trigonal Cd₃S₂Se (space group #164) ((10-10) plane strained biaxially by +0.5%) was studied in PET-OMat-S (machine-learned potential), where its ΔE vs. the undeformed cell equals 0.386 meV/atom and its mean in-plane stress σ_∥ (positive = tensile) equals 0.567 GPa. Within rev-vdW-DF2, monoclinic Ge₈SSe₇ (space group #6) (ε_[010] = +2.4%, uniaxial) is found to have a ΔE vs. the undeformed cell of 1.961 meV/atom and a longitudinal stress in uniaxial tension (+) or compression (−) of 1.148 GPa. rhombohedral Ga₃AlSb₄ (space group #160) (applied [0001]–[1-100] shear of +2.25%) was studied in SevenNet-l3i5 (machine-learned potential), where its ΔE vs. the undeformed cell equals 0.718 meV/atom and its τ equals 0.344 GPa. Within PET-OMAD-S+D3(BJ) (machine-learned potential), BiCu3S3 (space group R-3) (-1.6% biaxial strain in the (0001) plane) is found to have a ΔE vs. the undeformed cell of 3.343 meV/atom and a mean in-plane stress σ_∥ (positive = tensile) of -1.907 GPa. Within BLYP, BaSrNb2O6 (space group P4/mmm) (-2.25% biaxial strain in the (001) plane) (remark: doubtful: it includes the strain energy of another functional's geometry) is found to have a ΔE vs. the undeformed cell of 49.50 meV/atom. Within MACE-MPA-0 (machine-learned potential), hexagonal Pb₂CGe (space group #186) (ε_[1-100] = +3.6%, uniaxial) is found to have a ΔE vs. the undeformed cell of 4.565 meV/atom and a longitudinal stress in uniaxial tension (+) or compression (−) of 1.679 GPa. Within PET-OMAD-S (machine-learned potential), ZrMo5N6 (space group C2/m) (+1.6% biaxial strain in the (001) plane, other dimensions held) is found to have a ΔE vs. the undeformed cell of 10.76 meV/atom and a mean in-plane stress σ_∥ (positive = tensile) of 10.19 GPa. trigonal WMo₃S₆Se₂ (space group #156) ((0001) plane strained biaxially by +3%) was studied in PBE+D3(BJ), where its ΔE vs. the undeformed cell equals 24.81 meV/atom and its mean in-plane stress σ_∥ (positive = tensile) equals 7.207 GPa.